Calculated properties

## ZrNI (P4/nmm)
SevenNet-l3i5+D3(BJ) (machine-learned potential) results
average volume per atom: 21.8 Å^3/atom

## Ir₅WTi₆ (Cmmm, No. 65), neutral iridium vacancy (site 2 of 3), 36 atoms/cell
r²SCAN results
max. displacement of host atoms: 0.083 Å

## TiBaO₃ (C2/m, No. 12), neutral oxygen vacancy (site 3 of 3), 30 atoms/cell
r²SCAN results
total magnetic moment per cell: 2 μB
largest atomic spin magnetic moment: 0.398 μB

## ScLuO₃(001) surface (Pnma, No. 62), 10.6-Å-thick slab
r²SCAN results
surface formation energy: 1.63 J m⁻²